Calculated properties

Compound; Symmetry; Case; Functional; Remark; Unstable stacking fault energy γ_usf with in-plane relaxation also allowed [mJ/m²]; u_max/u_slip on the γ-line, relaxed both normal to the plane and sideways
AlFe; Pm-3m, No. 221; slip along [001] on the (110) plane; r2SCAN; "not checked against measurements; the true top may lie between two points"; 780; 0.76